Calculated properties

PBEsol predicts that a neutral Si vacancy in WSi2 [Immm] (under -0.5% of biaxial strain in the (100) plane, 27-atom cell) has a mean outward shift of the defect site's first shell of neighbours of -0.015 Å and a largest shift of a host atom of 0.132 Å.
PBEsol predicts that a neutral Al-on-Sc antisite in ScAl3N4 [Pm-3m] (32-atom cell) has a mean outward shift of the defect site's first shell of neighbours of -0.078 Å and a largest shift of a host atom of 0.078 Å.
PBEsol gives a neutral O vacancy (site 4 of 6) in MgZn2O3 [P3m1] (36-atom cell) a mean outward shift of the defect site's first shell of neighbours of -0.226 Å and a largest shift of a host atom of 0.316 Å.
r2SCAN+rVV10 predicts that a neutral Te vacancy (site 6 of 6) in SnGe2Sb6S3Te9 [Cm] (42-atom cell) has a mean outward shift of the defect site's first shell of neighbours of -0.296 Å and a largest shift of a host atom of 0.579 Å.
PBE gives a neutral In-on-Sb antisite (next to 1 Ga and 3 In) in In2GaAlSb4 [R3m] (32-atom cell) a mean outward shift of the defect site's first shell of neighbours of -0.002 Å and a largest shift of a host atom of 0.068 Å.
PBEsol predicts that a neutral P vacancy in Ga3PAsSb [P3m1] (24-atom cell) has a mean outward shift of the defect site's first shell of neighbours of -0.482 Å and a largest shift of a host atom of 1.826 Å.
PBEsol predicts that a neutral C vacancy (6-fold site) in Ga4C3 [R-3m] (28-atom cell) has a mean outward shift of the defect site's first shell of neighbours of -0.046 Å and a largest shift of a host atom of 0.060 Å.
PBE predicts that a neutral Ba-on-Zr antisite in cubic perovskite BaZrO3 (35-atom cell) has a mean outward shift of the defect site's first shell of neighbours of 0.255 Å and a largest shift of a host atom of 1.519 Å.